Compound; Symmetry; Case; Method; Density of electronic states g(E) within roughly 0.4 eV on either side of the Fermi level [states/eV per atom]
AuAl; P-6m2; In substituting for Al, 5.56% In; HSE06; 0.263
hexagonal MgV4AlC2; P-6m2; point defect Tl_Al, 1-in-4 replacement; v2-sregTM; 0.636